Calculated properties

clean Si(001)-(2×1) surface, ε$_{xx}$ = ε$_{yy}$ = −3.0%, neutral Ge atom on Si's site, periodic surface cell, 2.22 nm²; rev-vdW-DF2//r2SCAN+rVV10 (remark: r2SCAN+rVV10 missed its lab check); ΔE(9→top), negative when favorable -0.45 eV; ΔE$_{seg}$ (L9 → L2), <0 favourable -0.04 eV; segregation energy from the ninth to the third atomic layer (between the dimer rows), negative if favourable -0.04 eV; layer-9-to-layer-3 segregation energy, beneath-dimer-row position, negative values favour segregation 0.00 eV; segregation energy from layer 9 to layer 4 (between dimer rows), negative if favorable -0.04 eV; ΔE$_{seg}$ (L9 → L4, sub-dimer-row site), <0 favourable 0.02 eV
amorphous oxide with a metal composition of In:Ga:Zn = 1:3:6, Zn atom (neighbours O at 1.91, 1.93 and 1.98 Å; nearest metal Zn at 2.87 Å; 3.93 Å from the defect) at an O vacancy holding one H (charge 0; as H on metal; the missing O was bonded to 1 Ga and 3 Zn; nearest metals Zn at 1.8 Å, Ga at 1.9 Å, Zn at 2.2 Å, Zn at 2.7 Å and Zn at 3.5 Å); HSE06 on r2SCAN geometries (remark: a learned potential made the glass; it may ionize in a larger cell; this form is never the stable one in HSE06); atomic s spin population ρ$_s$ in the PAW sphere 0.017 electrons; α minus β p-electron population in the atom's PAW sphere 0.017 electrons; local d spin magnetization in the PAW sphere 0.009 electrons
the gas-phase reaction CoCp(CO) + HOSiH2OSiH2OH → CoH(OSiH2OSiH2OH)Cp(CO), second reactant: a molecular model of a pair of neighbouring silanols; surface modeled: silica; PBE0-D3(BJ)//ωB97X-D3(BJ) (remark: not checked against measurements); H(products) − H(reactants) at 298 K 20.1 kJ/mol
Σ43 (761)[-111] symmetric tilt grain boundary in diamond-cubic Si; r²SCAN (remark: from thin grains and few k-points, so it can be tenths of an eV off; may depend on the cell's size); E$_{HO}$ − E$_{VBM}$(bulk) -0.01 eV; E$_{LUL}$ − E$_{CBM}$,bulk 0.10 eV
MFM capacitor at 0 V (ferroelectric: Pca21 Hf$_{0.5}$Zr$_{0.5}$O$_2$ (111), both electrodes: Mo (111)), single-domain ordered-alloy slab with 6 cation planes, bcc molybdenum strained to fit it, atomically abrupt interfaces, polarization measured from the cubic fluorite structure; LDA on r2SCAN+rVV10 geometries (remark: the same calculation in HSE06 missed its lab check; the electrode is strained by up to 7.2%); conduction-band offset from the electrode Fermi level (P away from the interface) 0.69 eV; electron injection barrier at the electrode to which the polarization points 0.92 eV; hole injection barrier at the electrode from which the polarization points away 3.30 eV; Schottky barrier for holes Φ$_{Bp}$ (P toward the contact) 3.07 eV
amorphous Al2O3 with 7.2 OH per nm², reaction C5H9O2* + H2 → tBuCOOH + H* at a full inhibitor layer of pivalic acid (bound by tBuCOOH + OH* → C5H9O2* + H2O; 3.6 per nm²), 1.11 nm² cell, gas at 10 Pa; transition-state theory on r2SCAN+rVV10 (remark: this method missed its lab check on layers' densities and losses; one patch of a glass that a learned potential made; the slab has a lower form); Arrhenius desorption energy E$_{des}$ of the gaseous product, T = 250 °C 1.24 eV; log10(ν$_{des}$ / s⁻¹) of the gaseous product at 250 °C 19.3; log10 k$_{des}$ (k$_{des}$ in s⁻¹) for the gaseous product at 250 °C 7.3
gas-phase reaction SiCl3(CH2CH2CH3) + Si(NH2)4 → SiCl2(NH2)(CH2CH2CH3) + SiCl(NH2)3, second reactant: a molecular model of an amino group; surface modeled: silicon nitride; transition-state theory with Eckart tunneling on PBE0-D3(BJ)//ωB97X-D3(BJ) (remark: not checked against measurements; part of the path wasn't followed, so the barrier may be higher; another path may be far faster); log10(k$_∞$/cm³ molecule⁻¹ s⁻¹) at 100 °C -25.1; log10(k$_∞$/cm³ molecule⁻¹ s⁻¹) at 200 °C -23.2; log10(k$_∞$/cm³ molecule⁻¹ s⁻¹) at 300 °C -21.9; log10(k$_∞$/cm³ molecule⁻¹ s⁻¹) at 400 °C -21.0
non-crystalline In-Zn oxide of metal composition In:Zn = 1:5, Zn atom (bonded to 5 O; 3.48 Å from the defect) at an O vacancy (charge +2; the missing O was bonded to 2 In and 2 Zn; nearest metals In at 1.8 Å, Zn at 2.2 Å, Zn at 2.5 Å, In at 2.9 Å and Zn at 3.2 Å); r²SCAN (remark: not checked against measurements; a learned potential made the glass; without the cell's charged background, about 0.2 eV higher per unit of positive charge; with the core hole its sign may differ); initial-state Zn 1s core-level shift (CLS) from the mean Zn binding energy in the defect-free film -0.43 eV; initial-state zinc 1s core-electron binding energy minus that of the same atom without the defect 0.17 eV
amorphous oxide with a metal composition of In:Ga:Zn = 5:1:3, O atom (neighbours Zn at 1.95 Å (which has 4 O), Zn at 2.08 Å (5 O), In at 2.20 Å (5 O), In at 2.22 Å (6 O); 2.41 Å from the defect) at interstitial H (charge 0; as H on metal; nearest metals Zn at 1.8 Å, In at 2.0 Å, In at 2.7 Å, Zn at 2.9 Å and Zn at 3.6 Å); r²SCAN (remark: a learned potential made the glass; the structure isn't a minimum in HSE06; this form is never the stable one in HSE06); atomic s spin population ρ$_s$ in the PAW sphere 0.005 electrons; α minus β p-electron population in the atom's PAW sphere 0.146 electrons
gaseous MoOCl(NH2)⁻, doublet, anion of: amidochlorooxomolybdenum; ωB97X-D3(BJ); Cl Hirshfeld spin population 0.05; Hirshfeld spin population ρ$_s$(amido) 0.04
reaction AlH2(hfac)* → AlH2* + hfac* on Al-terminated θ-CuAl2(001), hfac: hexafluoroacetylacetonate; harmonic transition-state theory on RPBE//rev-vdW-DF2 (remark: DFT didn't follow the whole path); log10(k$_f$/s⁻¹) at 200 °C 4.4; log10(k$_f$/s⁻¹) at 300 °C 5.9; log10(k$_f$/s⁻¹) at 400 °C 6.9; base-10 logarithm of the reactive sticking coefficient at 300 °C -4.2
gas-phase dissociation GeMe(NMe2)⁻ → Ge(NMe2)⁻ + CH3; ωB97M-V//ωB97X-D3(BJ) (remark: not checked against measurements; a ground state's spin is unsure); E$_{diss}$ at 0 K 2.49 eV
gaseous SnMe2Et⁺, singlet, cation of: ethyldimethyltin; ωB97X-D3(BJ); zero-point energy 3.745 eV
AlN(10$\bar{1}$0) (initially clean) + 1.1 HCl(ads) per nm², 0.93 nm^2 surface supercell; r2SCAN+rVV10 (remark: from a provisional projection); baseline mean ICOHP per surviving N–Al back bond, prior to modification, surface N that goes on to bond 1 added H -6.81 eV; post-modification mean ICOHP of surviving back bonds to Al at surface N bonded to 1 added H -5.45 eV
4H-SiC [P63mc], F on C's site next to a vacancy of Si, 4H polytype, charge +2, spin 3/2, on the hexagonal site of Si and the quasi-cubic site of C, about Cs symmetry; PBEsol on HSE06 geometries (remark: a state with opposed spins is lower; not HSE06's ground state); integrated spin density summed over all C sites 2.73 electrons; integrated spin density summed over all F sites 0.02 electrons; integrated spin density summed over all Si sites 0.24 electrons
LaLuO$_3$ in the ilmenite (FeTiO3-type) structure, relaxed to zero stress; GGA-PBEsol (remark: not checked against measurements; the ilmenite-type cell's phonons weren't tested); E$_{rel}$ (perovskite reference) 371.1 meV per formula unit